CsTlW2O8 (P-3m1, trigonal) was studied in r²SCAN shifted to the HSE06 gap, where its static refractive index n(0) equals 1.75, its optical permittivity ε_opt equals 3.06, its index of refraction n for 589 nm light equals 1.78, its optical anisotropy Δn in the long-wavelength limit equals 0.027, its Δn at 589 nm equals 0.028 and its constringence equals 36.
Within r²SCAN shifted to the HSE06 gap, Na3TbBi2S6 (C2/m, monoclinic) (remark: 4f levels left out) is found to have a photon energy at which the direct absorption coefficient reaches 1 μm⁻¹ of 3.30 eV, a calculated onset energy in excess of the band gap Eg of 0.51 eV, a photon energy at which the direct absorption coefficient reaches 10 μm⁻¹ of 3.40 eV, a direct optical absorption coefficient α at λ = 589 nm of 0.00 per μm and an ideal PCE at 0.5 μm absorber thickness (direct transitions only) of 2.3 %.
HfNi3Ga2 (P63/mmc, hexagonal) was studied in r2SCAN meta-GGA, where its worst-axis resistivity scaling figure of merit ρ0 × λ equals 16.2 ×10⁻¹⁶ Ω m².
Within r2SCAN meta-GGA, CePd2Si2 (I4/mmm) is found to have a total magnetic moment per atom of 0.00 μB per atom.
Within r²SCAN+rVV10, Sr2La4As3N2 (I4/mmm, tetragonal) is found to have a bare intraband plasma frequency ħω_p of 1.98 eV, a minimum principal-axis bare plasma energy ħω_p,min of 0.37 eV, a lowest plasmon energy ħω_pl of 0.80 eV, a width of the transparency window above the plasmon of 0.64 eV, a total solar absorptance of an opaque surface of 69 % and a visible transmittance T_vis at a film thickness of 10 nm of 55 %.
Within r2SCAN meta-GGA, ordered BaAu3Ge0.5Si0.5 (C2/m, monoclinic) is found to have an imaginary part of the dielectric constant due to interband transitions at 3 eV of 8.3 and an imaginary part of the dielectric constant due to interband transitions at 5 eV of 4.8.
NaAg2IrCl6 (R-3, rhombohedral) was studied in r2SCAN meta-GGA, where its r2SCAN band gap without spin-orbit coupling equals 2.31 eV.
Within r2SCAN meta-GGA, Sc2Pd3In (P-3m1, trigonal) is found to have a shear modulus μ of 39.8 GPa, a Young's modulus E of 108 GPa, a Poisson ratio (ν) of 0.36, a mass density of 8.25 g/cm3, a K of 127 GPa and a universal elastic anisotropy (AU) of 0.89.
Ti6P2N (C2/m) was studied in r2SCAN meta-GGA, where its small-sphere absorption in water over the 400–700 nm range equals 15 μm²/μm³ and its small-sphere absorption in water over the 700–1350 nm range equals 4.9 μm²/μm³.
Within r²SCAN+U, TlYPuCl6 (P-31c, trigonal) is found to have a number of 6d electrons per plutonium atom in filled states of 0.9, a band center ε_6d − E_VBM of occupied Pu states of -5.94 eV, a number of 5f electrons per plutonium atom in filled states of 6.0, a band center ε_5f − E_VBM of occupied Pu states of -0.37 eV, a number of 3p electrons per chlorine atom in filled states of 5.4 and a band center ε_3p − E_VBM of occupied Cl states of -5.66 eV.
Within r²SCAN shifted to the HSE06 gap, Tl2TcCl2F4 (C2/m, monoclinic) is found to have a photon energy at which the direct absorption coefficient reaches 1 μm⁻¹ of 3.52 eV, a calculated onset energy in excess of the band gap Eg of 0.08 eV, a photon energy at which the direct absorption coefficient reaches 10 μm⁻¹ of 4.56 eV, a direct optical absorption coefficient α at λ = 589 nm of 0.00 per μm and an ideal PCE at 0.5 μm absorber thickness (direct transitions only) of 0.9 %.
La6RhCl11 (C2/m, monoclinic) was studied in r²SCAN+rVV10, where its mean Bader atomic volume of lanthanum equals 22.3 Å3, its mean Bader atomic volume of rhodium equals 34.6 Å3 and its mean Bader atomic volume of chlorine equals 29.1 Å3.
Within r2SCAN meta-GGA, Y2Fe2Sn2C (C2/m) is found to have an elastic modulus c46 of -1.6 GPa.
Within r2SCAN meta-GGA, K3(B12H12)Cl (R-3m) is found to have a r2SCAN band gap without spin-orbit coupling of 5.71 eV.
Within r2SCAN meta-GGA, Ag2SO4 (I-42m, tetragonal) is found to have an electric field gradient Vzz at Ag of 13.1 ×10²¹ V/m², an EFG asymmetry parameter η at the Ag site of 0.00, an electric field gradient Vzz at S of 0.056 ×10²¹ V/m², an EFG asymmetry parameter η at the S site of 0.00, a S quadrupolar coupling magnitude of 0.095 MHz and a highest S NQR frequency of 0.047 MHz.
Ta6NbIr (Cmmm, orthorhombic) was studied in r2SCAN meta-GGA, where its ΔEf equals -0.23 eV per atom.
Within r2SCAN meta-GGA, ScPd2Ge (Cmcm) is found to have a Drude plasma energy ħΩ_p of 3.76 eV, a root mean square (RMS) electron velocity on the Fermi surface of 4.69 ×10⁵ m/s, a ρ0 × λ of 18.3 ×10⁻¹⁶ Ω m², a plasma frequency along the direction where it is lowest of 2.61 eV, a Drude plasma energy (maximum over directions) of 5.15 eV and a ρ × λ (best axis) of 10.7 ×10⁻¹⁶ Ω m².
SmZn3 (Pnma) was studied in r2SCAN meta-GGA, where its L* equals 78, its CIE 1976 a* coordinate equals 2, its CIE 1976 b* coordinate equals 0.00 and its chroma (C*ab) equals 2.
Within r2SCAN meta-GGA, Sr5PdPt (P21/m, monoclinic) is found to have a ΔEf of -0.47 eV per atom.
VCoAs (F-43m) was studied in r2SCAN meta-GGA, where its number of 3d electrons per vanadium atom in filled states equals 3.9, its occupied V 3d band center relative to the Fermi level equals -2.50 eV, its number of 3d electrons per cobalt atom in filled states equals 7.9, its occupied Co 3d band center relative to the Fermi level equals -2.88 eV, its number of 4s electrons per arsenic atom in filled states equals 1.6 and its occupied As 4s band center relative to the Fermi level equals -12.80 eV.
SrPrCuSe3 (Pnma) was studied in r²SCAN+rVV10, where its elastic modulus c44 equals 35.2 GPa, its elastic modulus c55 equals 21.3 GPa and its elastic modulus c66 equals 29.0 GPa.
Within r2SCAN meta-GGA, MgPdZn4 (F-43m, cubic) is found to have a reflectance dip wavelength of 690 nm and a dip reflectivity R_dip of 57 %.
Within r²SCAN+rVV10, thiourea (CH4N2S) (Pnma) is found to have an effective mass of electrons of 1.60 m_e.
Within r²SCAN+rVV10, BaGeP2 (C2/c, monoclinic) is found to have an effective mass of electrons of 0.42 m_e.
Within HSE06 hybrid DFT, Li2CaCrO4 (I-42m, tetragonal) is found to have a calculated bandgap of 4.12 eV.
Within r²SCAN+rVV10, K2Pu2HfSe6 (C2/m, monoclinic) is found to have a Hf quadrupolar coupling magnitude of 194 MHz and a highest Hf NQR frequency of 38.2 MHz.
Within r2SCAN meta-GGA, YMg2Zn2 (I4/mmm, tetragonal) is found to have a bare intraband plasma frequency ħω_p of 6.23 eV, a minimum principal-axis bare plasma energy ħω_p,min of 5.55 eV, a lowest plasmon energy ħω_pl of 12.22 eV, a −ε′/ε″ (633 nm) of 0.85, a total solar absorptance of an opaque surface of 31 % and a visible transmittance T_vis at a film thickness of 10 nm of 34 %.
Within r2SCAN meta-GGA, CrMnFe14 (Cmmm, orthorhombic) is found to have an electric field gradient Vzz at Cr of -0.58 ×10²¹ V/m², an EFG asymmetry parameter η at the Cr site of 0.45, a Cr quadrupolar coupling magnitude of 2.09 MHz, a highest Cr NQR frequency of 1.08 MHz, an electric field gradient Vzz at Mn of 3.74 ×10²¹ V/m² and an EFG asymmetry parameter η at the Mn site of 0.64.
Within r2SCAN meta-GGA, BaBi(BF4)F6 (Pnma, orthorhombic) is found to have an electric field gradient Vzz at Ba of -3.36 ×10²¹ V/m², an EFG asymmetry parameter η at the Ba site of 0.48, a Ba quadrupolar coupling magnitude of 19.1 MHz, a highest Ba NQR frequency of 9.93 MHz, an electric field gradient Vzz at Bi of -2.45 ×10²¹ V/m² and an EFG asymmetry parameter η at the Bi site of 0.79.
Within r2SCAN meta-GGA, Zr2Co12P7 (P-6, hexagonal) is found to have a number of 4d electrons per zirconium atom in filled states of 3.2, an occupied Zr 4d band center relative to the Fermi level of -3.36 eV, a number of 3d electrons per cobalt atom in filled states of 7.9, an occupied Co 3d band center relative to the Fermi level of -2.40 eV, a number of 3p electrons per phosphorus atom in filled states of 3.7 and an occupied P 3p band center relative to the Fermi level of -5.76 eV.
Within r2SCAN meta-GGA, La4ScIn3 (I4/mmm) is found to have a worst-axis resistivity scaling figure of merit ρ0 × λ of 77.2 ×10⁻¹⁶ Ω m².
Ag2TeSe2 (C2/m, monoclinic) was studied in r²SCAN+rVV10, where its worst-axis resistivity scaling figure of merit ρ0 × λ equals 71.5 ×10⁻¹⁶ Ω m².